PBEsol run on IrCoGeSi in P2_1, ε_[001] = +2%, uniaxial finished: E(ε) − E(0) = 1.290 meV/atom, axial stress under uniaxial loading (tensile positive) = 1.617 GPa
PET-OMat-S (machine-learned potential) run on PdNiGe4 in R-3m finished: volume per atom = 17 Å³ per atom
PBEsol run on SiSn in R3m finished: density of states within about 0.2 eV of the Fermi energy = 0.113 states/eV per atom
PBEsol run on tetragonal LiInO2, +2.4% (100) biaxial strain finished: static dielectric constant = 25